DFT results

According to GFN1-xTB (tight binding), SnPbC2Si12 (R3m, no. 160) has a volume of 20.2 Å³/atom. At the DFT-LDA level, SnSi2Ge3 (100) (I-4m2, no. 119) (8.1 Å film, hydrogen-capped) shows an electron affinity of 3.33 eV. Experimentally, InSb (F-43m) has a shear modulus of 24.2 GPa (zincblende, isotropic polycrystal average), a Young's modulus of 61.9 GPa (zincblende, isotropic polycrystal average), a C44 of 31.32 GPa (sphalerite, single crystal, extrapolated to 0 K), a Poisson's ratio of 0.27 (sphalerite), a longitudinal speed of sound of 3.7 km/s and a transverse speed of sound of 1.91 km/s (293 K). At the DFT-LDA level, zincblende indium monoantimonide (remark: doubtful: the k-mesh, or the interpolation on it, may be too coarse) shows a shear modulus (Hill average) of 15.61 GPa, a Young's modulus (Hill average) of 42.26 GPa, an elastic constant C44 of 18.45 GPa, a Poisson's ratio (Hill average) of 0.353, a longitudinal speed of sound in a polycrystal of 3.445 km/s and a transverse speed of sound in a polycrystal of 1.640 km/s. At the MACE-MPA-0+D3(BJ) (machine-learned potential) level, a neutral Vac_As center (site 3 of 3) in Ga5AlP3As3 (Pmm2, no. 25) (24-atom cell, from the pure elements) shows a formation energy of 2.68 eV.